Q: What does r²SCAN+U+rVV10 give for Ag3Br8Co2 (C2/m)?
A: The magnetisation is 0.17 T and the spin polarisation at Fermi level is 53 %.